Task: estimate the DFT (PBEsol) result for Zr$_{3}$Si$_{2}$GeN$_{8}$ [C2] (remark: doubtful: it includes the strain energy of another functional's geometry).
Answer: enthalpy of mixing ΔH$_{mix}$ from the C2 end members Zr$_{3}$Ge$_{3}$N$_{8}$ and Zr$_{3}$Si$_{3}$N$_{8}$ -37.18 meV atom⁻¹